Calculated properties

According to PBEsol, 3R delafossite YCuO2 (-1% (11-20) biaxial strain) has an energy relative to the unstrained cell of 2.491 meV/atom and a mean in-plane stress, positive in tension of -2.668 GPa. At the r2SCAN level, Na3TaSSe3 (R3m) shows a mean electron mass of 2.16 m_e. According to MACE-MPA-0 (machine-learned potential), KCdClBr2 (P21/m) (remark: doubtful: it relaxed to a cell whose proportions differ from the given one's by over 8%) has a shear modulus (Hill average) of 4.34 GPa, a Young's modulus (Hill average) of 11.25 GPa, a Poisson's ratio (Hill average) of 0.297, a longitudinal speed of sound in a polycrystal of 2.104 km/s, a transverse speed of sound in a polycrystal of 1.131 km/s and an elastic Debye temperature of 116.1 K. According to SCAN0, KSiH3 (P21/m) (on the lattice of RbSiH3) has a calculated smallest direct gap of 3.979 eV. At the HSE06+D3(BJ) level, HfVSe2Te2 (P2/m) (on the lattice of HfZrSe2Te2) shows a density of states within about 0.2 eV of the Fermi level of 0.258 states/eV per atom, a spin polarisation near the Fermi level of 32.60 % and a largest spin moment on one atom of 1.899 μB. According to r2SCAN, CaMg3Se4 (Cm) (ε_[010] = -3.6%, uniaxial) has a lowest optical phonon at the zone centre (negative if imaginary) of 33.73 cm⁻¹, a mean electronic relative permittivity of 4.155 and a long-wavelength refractive index (mean over directions) of 2.038. According to PBEsol, Zn4S3Te (Cm) has an energy of formation of -0.66 eV/atom. At the GW (G0W0 from HSE06) level, CsGeP (P3m1) shows a calculated smallest direct gap of 0.912 eV. At the PBEsol level, Cu8Ga (I4/mmm) shows a density of states within about 0.2 eV of the Fermi level of 0.308 states/eV per atom. According to HISS, TiTa2Nb3 (P4/mmm) (remark: without LO-TO splitting) has a top optical phonon of 209 cm-1. According to r2SCAN, CaPt3P (I4mm) has a resistivity from phonons at 300 K (in the basal plane) of 66.33 μΩ cm, a resistivity from phonons at 300 K (along c) of 33.74 μΩ cm, an electron-phonon coupling constant λ of 0.669 and an electrons' mean free path at 300 K of 2.920 nm. According to MACE-MPA-0 (machine-learned potential), Y2SbO2 (I4/mmm) (remark: without LO-TO splitting) has a top optical phonon of 508 cm-1. According to PET-OMAD-S (machine-learned potential), LiBeP (F-43m) (remark: without LO-TO splitting) has a top optical phonon of 475 cm-1. At the SevenNet-l3i5 (machine-learned potential) level, FeNi2MgN (P4/mmm) (remark: without LO-TO splitting) shows a top optical phonon of 571 cm-1. According to PBEsol, RaSrSTe (R3m) has a volume of 35.2 Å³/atom. According to HISS, CuIn2SbSe2 (I-4m2) has a mean electron mass of 0.07 m_e. According to r2SCAN, ZnNiSb2 (P-3m1) (lattice parameters set to AuNiSb2 values) has a density of states within about 0.2 eV of the Fermi level of 0.390 states/eV per atom, a mean Fermi velocity of 6.337 10⁵ m/s, a Drude plasma energy (mean over directions) of 5.087 eV, a Drude plasma energy (in the basal plane) of 5.159 eV, a Drude plasma energy (along c) of 4.939 eV and a resistivity times mean free path, ρλ (mean over directions) of 14.61 10⁻¹⁶ Ω m². According to HSE06, Sc3Co2Ga (P4/mmm) (ε_[001] = -2.4%, uniaxial) has a net moment of 0.25 μB/atom. At the vdW-DF-C09 level, BaCaAu2AsP (C2/m) (remark: doubtful: it includes the strain energy of another functional's geometry) shows an energy of formation of -0.93 eV/atom. At the PET-MAD-S 1.6 (machine-learned potential) level, B3PAsSb (Imm2) shows an energy of formation of -0.01 eV/atom. At the BEEF-vdW level, Rb4ClBr3 (Pm-3m) (ε_[110] = +2.4%, uniaxial) (remark: without LO-TO splitting) shows a top optical phonon of 94 cm-1. At the PBEsol level, Ba3PtO4 (I4/mmm) (remark: doubtful) shows a mean electron mass of 0.49 m_e. According to r2SCAN, GaAl5PAs5 (P3m1) (+2.4% (0001) biaxial strain) (remark: without LO-TO splitting) has a top optical phonon of 435 cm-1. At the EAM (force field) level, MoSi2-type AlAu2 (I4/mmm) shows a lowest optical phonon at the zone centre (negative if imaginary) of 95.27 cm⁻¹.